Simulation summary

Task: estimate the HSE06+D3(BJ) result for In3GaTe10 [Cm] (remark: doubtful: it includes the strain energy of another functional's geometry).
Answer: excess enthalpy over a mechanical mixture of Cc In₂Te₅ and Cc Ga₂Te₅ 3.117 meV/atom